DFT results

Cs3B6H12S4Br (P6_3mc), negative charge carriers (e⁻) by r2SCAN+SOC -> S (900 K, doping 1e+18 cm⁻³) -787 μV K⁻¹, S (900 K, doping 1e+19 cm⁻³) -589 μV K⁻¹, S (900 K, doping 1e+20 cm⁻³) -390 μV K⁻¹, S (900 K, doping 1e+21 cm⁻³) -192 μV K⁻¹
NiB2S4O16 (C2/c) by r2SCAN+U and HSE06 -> band center of the strongest IR absorption 893 cm-1, maximum IR mode intensity 3476 km/mol, total IR intensity 17948 km/mol, highest polar LO phonon frequency 1422 cm-1
CrPSe3S (C2/m), absolute temperature 300 K by r2SCAN+rVV10 -> median mean free path (MFP) of heat-conducting phonons 67 nm, median speed of heat-carrying phonons 2.2 km s⁻¹, κ-weighted median phonon relaxation time 28 ps
Zn4P6N12Se (I-43m) by r²SCAN (remark: signs depend on the cell's orientation) -> d14 1.2 pC/N